First-principles data

Q: What does HSE06 give for Co1 Fe4 Mn2 Ni5 in Pmm2 (-0.5% [010] uniaxial strain)?
A: The average DOS within approximately ±0.4 eV of the Fermi level is 0.374 states/eV per atom, the spin polarization near E_F is -43.33 % and the maximum local spin moment is 3.752 Bohr magnetons.

Q: What does GW (G₀W₀@r2SCAN) give for Bi1 Cs2 I6 In1 in Fm-3m (+3% (111) biaxial strain, out-of-plane dimension fixed)?
A: The theoretical VBM–CBM gap is 1.69 eV.

Q: What does r²SCAN give for Fe2 Ga1 In1 Rh4 in P4/mmm?
A: The magnetic moment per atom is 1.10 Bohr magnetons per atom.

Q: What does r²SCAN give for Ba2HfSTe2Se in Immm?
A: The average volume per atom is 32.6 Å³/atom.